amorphous GeS2, reaction S-S + NH3 → S-NH2 + H-S of one molecule with one S-S bond, at one 2.06 Å bond picked as typical, with the attacked S bonded to 2 S, and the leaving S to 1 S and 1 Ge at an angle of 96° to the bond, at the transition state / r²SCAN+rVV10 (remark: a learned potential made the glass) / Bader charge of the attacked S: 0.40 e / Bader charge of the leaving S: -0.69 e / Bader charge of the molecule's N: -1.22 e / Bader charge of the transferred H: 0.34 e